| Formula | Space group | Case | Functional | Remark | Result |
|---|---|---|---|---|---|
| luzonite-type Ga₀.₇₅Al₀.₂₅As | - | Re incorporated on the Al sublattice (ReAl), an ordered alloy | r²SCAN with HSE06 band edges | such peaks were too low in GaN | PL peak position for radiative electron capture by the +1 charge state 1.19 eV |
| Al4Sb3As | P-43m | Br on As's site, an ordered alloy | r²SCAN+rVV10 with HSE06 band edges | such peaks were too low in GaN | emission maximum assuming radiative hole capture by a center of charge +1 0.62 eV |
| HfZrO4 | P21 | Pb on Hf's site, an ordered alloy | r²SCAN with HSE06 band edges | such peaks were too low in GaN | emission maximum assuming radiative hole capture by a center of charge -2 2.06 eV |
| ordered In₀.₁₂₅Al₀.₈₇₅N | #8 | Pt incorporated on the In sublattice (PtIn), an ordered alloy | r²SCAN with HSE06 band edges | such peaks were too low in GaN | PL peak position for radiative electron capture by the +1 charge state 2.29 eV |
| zinc orthostannate | P4₁22 | K at the Zn position, Wyckoff position 4c, coordinated by 4 O at an average distance of 1.99 Å | r²SCAN with HSE06 band edges + a polaron self-interaction correction | such peaks were too low in GaN; this method missed its lab check on levels | PL peak position for radiative electron capture by the 0 charge state 1.50 eV |
| Si₂CN₄ | #41 | Mo in an interstitial position (Moᵢ) | r²SCAN with HSE06 band edges | a lower state may be missing; such peaks were too low in GaN | PL peak position for radiative electron capture by the +1 charge state 2.42 eV |
| stibnite Sb₂S₃ | - | As incorporated on the S sublattice (AsS), on the 4c site with 3 Sb neighbours at a mean 2.72 Å | r²SCAN+rVV10 with HSE06 band edges | such peaks were too low in GaN; this method missed its lab check on levels | PL peak position for radiative electron capture by the 0 charge state 1.31 eV |
| ordered In₀.₅Al₀.₅P | #115 | Bi incorporated on the In sublattice (BiIn) | r²SCAN with HSE06 band edges | such peaks were too low in GaN | PL peak position for radiative electron capture by the +1 charge state 1.15 eV |
| ordered Ga₀.₁₂₅Al₀.₈₇₅N | #8 | Ca incorporated on the Al sublattice (CaAl), an ordered alloy, on the 2a site with 4 N neighbours at a mean 1.90 Å | r²SCAN with HSE06 band edges + a polaron self-interaction correction | such peaks were too low in GaN; this method missed its lab check on levels | PL peak position for radiative electron capture by the 0 charge state 3.13 eV |
| rhombohedral LaAlO3 | R-3c | Bi on La's site | r²SCAN with HSE06 band edges | a less sure level; a charge may not be stable; such peaks were too low in GaN | emission maximum assuming radiative hole capture by a center of charge -1 3.98 eV |
| alpha-quartz GeO₂ | #152 | Ag incorporated on the Ge sublattice (AgGe) | r²SCAN with HSE06 band edges | such peaks were too low in GaN | PL peak position for radiative electron capture by the 0 charge state 2.16 eV |
| cubic Sc₂O₃ | - | Ir incorporated on the Sc sublattice (IrSc), on the 8a site with 6 O neighbours at a mean 2.12 Å | r²SCAN with HSE06 band edges | such peaks were too low in GaN | PL peak position for radiative electron capture by the +1 charge state 2.57 eV |
| YAG (Y₃Al₅O₁₂) | - | Au incorporated on the Al sublattice (AuAl), on the 24d site with 4 O neighbours at a mean 1.77 Å | r²SCAN with HSE06 band edges | such peaks were too low in GaN | PL peak position for radiative electron capture by the 0 charge state 1.61 eV |
| cristobalite-like GeSe₂ | #122 | N in an interstitial position (Nᵢ) | r²SCAN+rVV10 with HSE06 band edges | a lower state may be missing; such peaks were too low in GaN | emission maximum assuming radiative hole capture by a center of charge -1 0.55 eV |
| ordered Mg₀.₁₂₅Zn₀.₈₇₅Se | #216 | Pd incorporated on the Zn sublattice (PdZn), an ordered alloy, on the 4b site with 4 Se neighbours at a mean 2.47 Å | r²SCAN with HSE06 band edges | such peaks were too low in GaN | emission maximum assuming radiative hole capture by a center of charge -1 1.27 eV |
| ordered Mg₀.₇₅Cd₀.₂₅Te | #215 | As incorporated on the Mg sublattice (AsMg), an ordered alloy | r²SCAN+rVV10 with HSE06 band edges | such peaks were too low in GaN | emission maximum assuming radiative hole capture by a center of charge 0 0.82 eV |